[DFT-HSE06] baddeleyite-type HfO2, Al incorporated on the Hf sublattice adjacent to Si incorporated on the Hf sublattice, charge 0, spin 1/2, about C1 symmetry, nucleus: Si with 4 O at 1.64 to 1.66 Å, part of the defect, 2.87 Å from the atom with the most spin (remark: a lower, rearranged state exists; the isotropic part lacks core polarization): A_iso(²⁹Si) = 17.7 MHz, anisotropic ²⁹Si hyperfine constant b (A∥ = a + 2b) = -0.62 MHz
[r2SCAN+rVV10] hydroxylated β-Ga2O3(010) at a terminal OH coverage of 5.8 nm⁻² and a bridging OH coverage of 5.8 nm⁻², surface O atom (bonded to H and 2 Ga, and to Zr of the adsorbate; donating an H bond to O; 1.7 Å below the adsorbate-free surface's top heavy atom) beside the adsorbed product of the step O-H* + Zr(NMe2)4 → O-Zr(NMe2)3* + HNMe2, surface coverage 0.73 nm⁻² (remark: the product may have lower forms): length of the O–H bond = 0.99 Å, minimum O–Ga bond length = 1.91 Å, largest bonded O–Ga distance = 1.97 Å, d(O–Zr_ads) = 2.63 Å, H···O distance of the donated hydrogen bond = 1.69 Å
[HISS] amorphous InGaZnO4 containing one interstitial H2 molecule, averaged over void-adjacent sites (remark: a learned potential made the glass; not checked against measurements): lowest single-jump migration energy Em of H2 (charge 0) = 0.81 eV
[RPBE//rev-vdW-DF2] the reaction Zr(CH3)2Cp2(g) + 2 SiHCl3(g) + 6 H2(g) → ZrSi2(s) + 6 C2H4(g) + 6 HCl(g) (remark: this method missed its lab check, putting depositions too far uphill): ΔEel for the reaction = 4.34 eV, Gibbs free energy of reaction at 200 °C and 1 bar partial pressure of each gas = 2.12 eV, Gibbs free energy of reaction at 300 °C and 1 bar partial pressure of each gas = 1.56 eV, Gibbs free energy of reaction at 400 °C and 1 bar partial pressure of each gas = 1.02 eV
[DFT-r2SCAN] amorphous oxide of In and Ga in the atomic ratio 1:2, In atom (bonded to 5 O; 3.42 Å from the defect) at an O vacancy holding one H (charge -1; as H on metal; the missing O was bonded to 2 In and 1 Ga; nearest metals In at 1.6 Å, Ga at 1.8 Å, In at 2.5 Å, Ga at 3.1 Å and Ga at 3.3 Å) (remark: not checked against measurements; a learned potential made the glass; metals trap two of the electrons, and in HSE06 such forms are almost never as stable as charge +1; without the cell's charged background, about 0.2 eV higher per unit of positive charge; with the core hole its sign may differ): In 1s binding energy shift in the initial-state approximation, relative to the In mean in the pristine film = -0.01 eV, In 1s binding energy shift without final-state effects, relative to the same atom in the absence of the defect = -0.09 eV
[DFT-PBEsol] a single Cl adatom on monolayer 1T-HfS2 (remark: not checked against measurements): Ead, free-atom reference (negative for exothermic adsorption) = -1.198 eV
[PBEsol on HSE06 geometries] 4H-SiC, interstitial Mo, 4H polytype, charge +2, spin 1, about Cs symmetry, nucleus: Mo with 6 C at 2.13 to 2.30 Å and 6 Si at 2.20 to 2.57 Å, part of the defect and with the most spin (remark: not checked against measurements; the ground state is unsure): CQ(⁹⁵Mo) = -3.35 MHz
[detailed balance with unit sticking on RPBE//rev-vdW-DF2] AlH2I adsorbed on the Al-terminated NiAl(100) surface (remark: the same calculation in rev-vdW-DF2 missed its lab check on binding energies): log10 k_des (s⁻¹) at 200 °C = -4.3, log10 k_des (s⁻¹) at 300 °C = -0.5, log10 k_des (s⁻¹) at 400 °C = 2.1
[BEEF-vdW on rev-vdW-DF2 geometries] pristine AlN(10-10), ordered monolayer of the sulfonic acid C12H26O3S (R-SO3H → RSO3* + H*, R = dodecyl, H* on a surface anion) (remark: this kind of calculation missed its lab check): packing density with the lowest energy per molecule among 2.59, 3.24 and 4.32 = 3.24 molecules/nm²
[HSE06-D3(BJ)//r2SCAN+rVV10] F-covered monoclinic HfO2(-111), 18.3 F atoms/nm², reaction Hf* + 4 F* + 2 HNMe2(g) → Hf vacancy + HfF2(NMe2)2(g) + 2 HF(g) at a top Hf atom (originally bonded to 6 F; already out on the surface, 6.3 Å from its lattice site), rebuilt surface, 1.31 nm² simulation cell (remark: r2SCAN+rVV10 missed its lab check on which materials etch; the surface has many rebuilt forms, and lower ones may exist; the surface is metastable, as it has a lower form): ΔE_overall per atom removed = 4.60 eV
[DD-PBE0 on HSE06 geometries] hexagonal GaN, Ca incorporated on the Ga sublattice adjacent to Cd incorporated on the Ga sublattice, charge -1, spin 1/2, about Cs symmetry, nucleus: Ca with 4 N at 2.21 to 2.25 Å, part of the defect, 2.24 Å from the atom with the most spin: ⁴³Ca quadrupolar coupling constant CQ = -2.28 MHz, net spin within the atom's Voronoi cell = 0.034 electrons
[transition-state theory on RPBE//r2SCAN+rVV10] non-crystalline Si3N4 with surface concentrations [NH2] = 4.3 nm⁻² and [NH] = 4.3 nm⁻², etch step (*N)2Si(OH)2 + H2O(g) + H2O(g) → (*N)Si(OH)3 + *NH + H2O(g) (H2O breaking the Si-N back bond, with a second H2O as the proton's relay; once the site has reacted with 1 H2O), site: Si, initial bonds: O 1.63 Å, O 1.66 Å, N 1.75 Å, N 1.79 Å, bond broken: 1.75 Å, cell area: 1.16 nm² (remark: r2SCAN+rVV10 missed its lab check on barriers; its edge-sharing tetrahedra may be unusually reactive; one patch of a glass that a learned potential made; one site of one small amorphous model; the surface is metastable, as it has a lower form): log10 of the elementary-step rate constant in s⁻¹ from the adsorbed state at T = 25 °C = -22.7, log10 of the elementary-step rate constant in s⁻¹ from the adsorbed state at T = 250 °C = -8.1
[DFT-HSE06] rutile TiO2, Ir incorporated on the Ti sublattice, charge 0, spin 1/2, about C2h symmetry, nucleus: O with 3 Ti at 1.94 to 1.99 Å, 4.08 Å from the atom with the most spin, mean of 4 alike: ¹⁷O principal hyperfine coupling constant (smallest in magnitude) = -0.03 MHz, oxygen-17 hyperfine interaction tensor eigenvalue with the middle absolute value = -0.07 MHz, ¹⁷O HFC principal value Aii (greatest in magnitude) = -1.85 MHz, core-polarization contribution to the ¹⁷O isotropic hyperfine coupling constant = 0.38 MHz
[ωB97X-D3(BJ)] ligand-exchange intermediate for TaHI4(g) + BH3(g) → TaH2I3(g) + BH2I(g), singlet state, old and new bonds both present: d(B–I) for the bond formed by the reaction = 2.24 Å, B-I MBO (bond formed on reaction) = 0.87
[ωB97M-V//ωB97X-D3(BJ)] the gas-phase dissociation As(NEtMe)2(OH)⁻ → As(NEtMe)(OH)⁻ + NEtMe (remark: not checked against measurements; the ion is at best metastable): energy change on dissociation at 0 K = 1.00 eV
[rev-vdW-DF2] bare monoclinic ZrO2(001), ordered monolayer of the phosphonic acid C18H39O3P (R-PO(OH)2 → RPO3H* + H*, R = octadecyl, H* on a surface anion), 2.48 molecules per nm², 2 per cell (remark: not checked against measurements; the surface may rebuild to a lower form; protons moved, so the layer isn't quite the equation's product; includes a rearrangement of the surface): average reaction energy per adsorbate (uncoated surface and gas as reference, negative = favourable) = -4.90 eV, grafting energy per unit area from the vapour onto the ungrafted surface (negative = favourable) = -12.2 eV/nm²
[harmonic transition-state theory on r2SCAN+rVV10//rev-vdW-DF2] the reaction IrH(PF3)4* → Ir(PF3)4* + H* on Ir(111) precovered with 3.7 N per nm², 1.61 nm² cell (remark: the same calculation in rev-vdW-DF2 missed its lab check on clean surfaces' barriers; the barrier may be too low, as DFT didn't follow the whole path; any barrier to entering the layer is left out): log₁₀ of the reaction probability per gas-surface collision at 300 °C, without blocking by the layer = -0.2
[r2SCAN molecular dynamics] (100)-oriented Si0.5Ge0.5 (2×1 surface reconstruction, termination of 1 Cl/dimer atom), one impact of a neutral 50 eV Ar atom, 75° off-normal incidence, trajectory 1.96 Å from Cl sitting 2.0 Å above the top and 1.78 Å from Cl sitting 1.9 Å above the top, 0 K substrate, depths referenced to the uppermost host atom, positive downward, negative above it (remark: one trajectory, not a mean): projectile kinetic energy Ek at time 0.8 fs = 50.02 eV, projectile kinetic energy Ek at time 5 fs = 50.04 eV, projectile kinetic energy Ek at time 9.2 fs = 50.07 eV, projectile kinetic energy Ek at time 13.4 fs = 50.11 eV, projectile kinetic energy Ek at time 17.6 fs = 50.14 eV, projectile kinetic energy Ek at time 21.7 fs = 50.16 eV
[DFT-r2SCAN] Si (space group No. 227), Hf interstitial at the 90° Shockley partial dislocation, Burgers vector 1/6⟨112⟩, line along ⟨110⟩, glide plane (111), core structure: glide set, with the single-period reconstruction, one defect per 15.4 Å of line: dNN(Hf) at the dislocation core, q = +1 = 2.45 Å, q_Löwdin(Hf) at the dislocation core, defect charge q = +1 = 0.32 e, Hirshfeld μ(Hf), core site, charge state +1 = 0.19 μ_B, distance from the dislocation core center to the most stable site, q = +1 = 1.3 Å, Voronoi excess volume, before segregation, of its most favourable core site at charge +1 = 1.8 %
[LAK on r2SCAN geometries] amorphous In-Ga oxide (In:Ga = 1:5), In atom (bonded to 6 O; 3.90 Å from the defect) at an O vacancy (charge 0; the missing O was bonded to 3 Ga; nearest metals Ga at 1.9 Å, Ga at 2.2 Å, Ga at 2.4 Å, Ga at 2.6 Å and Ga at 3.9 Å) (remark: such values missed their lab check, which had only other elements; a learned potential made the glass; the sign means little, as η is near 1): ¹¹⁵In nuclear quadrupole coupling constant (C_Q) = 147 MHz
[HISS] In on Hf's site near the interface of amorphous HfO2 on amorphous InGa3Zn2O8, 5.7 Å into the amorphous HfO2 from interface 1, at a site bonded to 7 O (remark: one site in one model; a metastable level in HSE06; involves a charge at which the stack's own anions bond to each other; the same calculation in HSE06 missed its lab check): thermodynamic transition level ε(+1/0) relative to the valence band maximum of amorphous InGa3Zn2O8 = 2.77 eV
[harmonic transition-state theory on r2SCAN+rVV10//rev-vdW-DF2] elementary step CH3CH2I* → CH3CHI* + H* on CH2CHCHCH2-covered Mo(110) with 1.8 preadsorbed CH2CHCHCH2 per nm², cell cross-section 1.12 nm^2 (remark: the same calculation in rev-vdW-DF2 missed its lab check on clean surfaces' barriers; the layer has a lower arrangement that the search missed; any barrier to entering the layer is left out; only an estimate, as no saddle converged; may be too fast, as any rise to the separated fragments isn't counted; a reactant or product has no intact minimum; further bonds break past the saddle): log₁₀ of the reaction probability per gas-surface collision at 300 °C, without blocking by the layer = 0.0
[HSE06 on r2SCAN geometries] amorphous oxide of Ga and Zn in the atomic ratio 1:1, O atom (bonded to 2 Ga and 2 Zn; 2.63 Å from the defect) at an O vacancy holding one H (charge -1; as H on metal; the missing O was bonded to 2 Ga and 2 Zn; nearest metals Ga at 1.7 Å, Zn at 2.1 Å, Ga at 2.3 Å, Zn at 2.4 Å and Zn at 2.8 Å) (remark: such values missed their lab check; a learned potential made the glass; it may ionize in a larger cell; metals trap two of the electrons): ¹⁷O quadrupole coupling C_Q (eQV_zz/h) = 2.36 MHz
[DD-PBE0 on HSE06 geometries] α-Al2O3 (space group No. 167), Ge incorporated on the Al sublattice adjacent to Hf incorporated on the Al sublattice, charge +1, spin 1/2, about C3 symmetry, nucleus: O with 4 Al at 1.86 to 1.98 Å, 4.91 Å from the atom with the most spin, mean of 3 alike (remark: this charge is never the stable one): isotropic hyperfine interaction with the oxygen-17 nucleus = -3.49 MHz, anisotropic ¹⁷O hyperfine coupling constant b (A∥ = a + 2b) = -0.80 MHz, e²qQ/h for ¹⁷O = 2.90 MHz, net spin within the atom's Voronoi cell = 0.004 electrons
[TASK on r2SCAN geometries] indium-doped Zn2SnO4 (P4122) (In on 3.12% of Zn sites, 7.7 × 10²⁰ In atoms per cm³), neutral dopants periodically arranged on sites of symmetry 2 with 6-fold oxygen coordination, undoped lattice constants from r2SCAN, SOC omitted (remark: not checked against measurements; another form is close in energy, and other methods may prefer it): shift of the lowest VBM sublevel (doped − undoped) = -0.240 eV, spectral weight of the lowest VBM-derived level = 7 %, doping-induced shift of the second-lowest sublevel of the split valence band edge = -0.008 eV, weight of the second-lowest split VBM level in the spectral function = 87 %
[DFT-r2SCAN] Y_Sr-doped cubic SrTiO3 (Pm-3m) at 12.5% Sr-site occupancy (2.1×10^21 cm^-3), periodic neutral impurities, r2SCAN lattice of the undoped host, spin-orbit coupling neglected (remark: not checked against measurements; forms that distort the whole host were lower): electron–dopant coupling strength (RMS matrix element × cell volume, Δk = 0.80 Å⁻¹, 0.09 eV from the CB edge) = 6 eV Å³
[DFT-r2SCAN] Nb2N (space group No. 162), Zn incorporated on the N sublattice, lowest of the nonequivalent sites, elemental-reference or zero-vacancy-energy bounds for the rich limits, equilibrium with other compounds disregarded (remark: not checked against measurements): Zn impurity formation energy in the Nb-rich limit, referenced to bulk Zn = 3.15 eV, Zn impurity formation energy in the N-rich limit, referenced to bulk Zn = 6.30 eV
[harmonic transition-state theory on RPBE//rev-vdW-DF2] elementary step Rh(acac)(CO)2* → Rh(CH3C(O)CHC(CH2)O)(CO)2* + H* on Al-precovered Rh(111) (11.4 Al/nm²), 1.57 nm² cell, acac: acetylacetonate (remark: the layer has a lower arrangement that the search missed; the surface itself rearranges; the search may have missed a lower arrangement of the layer; may be too fast, as any rise to the separated fragments isn't counted; further bonds break past the saddle): reactive sticking coefficient at 300 °C (log10) = 0.0
[DFT-r2SCAN] amorphous oxide of In and Zn in the atomic ratio 2:1, O atom (bonded to 2 In and 1 Zn; to 3 In without the defect; 2.48 Å from the defect) at an O vacancy (charge +2; the missing O was bonded to 2 In and 2 Zn; nearest metals Zn at 2.0 Å, In at 2.2 Å, Zn at 2.3 Å, In at 2.4 Å and In at 3.6 Å) (remark: such values missed their lab check; a learned potential made the glass; includes a lasting rearrangement of the glass): ¹⁷O quadrupole coupling C_Q (eQV_zz/h) = -4.02 MHz, η (EFG) = 0.72
[HSE06 on r2SCAN geometries] amorphous oxide of Ga and Zn in the atomic ratio 5:1, O atom (bonded to 4 Ga; to 3 Ga without the defect; 3.12 Å from the defect) at an O vacancy (charge +2; the missing O was bonded to 3 Ga; nearest metals Ga at 1.8 Å, Ga at 2.4 Å, Ga at 2.6 Å, Ga at 2.9 Å and Ga at 3.3 Å) (remark: such values missed their lab check; a learned potential made the glass; includes a lasting rearrangement of the glass; the sign means little, as η is near 1): ¹⁷O quadrupole coupling C_Q (eQV_zz/h) = 1.35 MHz
[RPBE] Fe (space group No. 229), interstitial B (B(i)) diffusion, FM order, highest TS for 3D diffusion, CN(B–Fe) = 4: lower B vibrational frequency ħω normal to the jump path in a rigid host lattice = 85 meV, vibrational quantum of B for the higher of two modes orthogonal to the reaction coordinate (rigid host) = 85 meV
[r2SCAN+rVV10] chlorine-modified α-quartz SiO2(0001), obtained from the bare siloxane-terminated surface by replacing 2.8 O/nm² with 2 Cl apiece, 1.44 nm^2 surface supercell (remark: a rebuilt layer, which a real surface needn't reach): number of broken back bonds per cell = 18